First-principles data

Crystal  Case  Functional  Remark  Longitudinal surface stress along the 6.76 Å edge of the surface cell (negative if compressive) [N/m]  Surface stress f⊥ (perpendicular to the 6.76 Å cell edge, positive for tension) [N/m]  Magnitude of the surface shear stress along the 6.76 Å cell edge [N/m]
freestanding ZrO2 membrane with (-111) faces and 5 cation layers, derived from the monoclinic P21/c polymorph  with 4 × (O replaced by NH) on each face per 44 Å² cell  r2SCAN+rVV10  not checked against measurements  1.29  1.83  0.44